Simulation summary

Au(111) surface, 18.8 Å thick film
functional: DFT-PBEsol
density of states within about 0.2 eV of the Fermi level: 0.294 states/eV per atom

vanadium tantalum telluride VTaTe4 (P2/m, No. 10)
functional: DFT (LDA)
density of states within about 0.2 eV of the Fermi level: 0.686 states/eV per atom
spin polarisation near the Fermi level: 6.62 %
largest spin moment on one atom: 0.830 μB

strontium palladium bismuth phosphide SrPd2BiP (I4mm, No. 107), (110) surface, 4.4 Å thick film
functional: optB88-vdW
density of states within about 0.2 eV of the Fermi level: 0.536 states/eV per atom

SSe2Sn2Te (Pm, No. 6), 2D sheet, thickness of 2 layers
functional: rev-vdW-DF2
density of states within about 0.2 eV of the Fermi level: 0.170 states/eV per atom